Simulation summary

interfacial N dangling bond backed by three Ga, with F added, in SiO2 on the polar faces of Al0.25Ga0.75N, 1.1 Å into the Al0.25Ga0.75N from interface 2, the N face, (000-1), of Al0.25Ga0.75N against SiO2
functional: r²SCAN
remark: one site in one model; a metastable level in HSE06; a lower structure may be missing; the carrier is trapped on other atoms nearby; the same calculation in HSE06 missed its lab check
trap energy ET − EV for the +1/0 transition, with respect to the Al0.25Ga0.75N valence band: 0.25 eV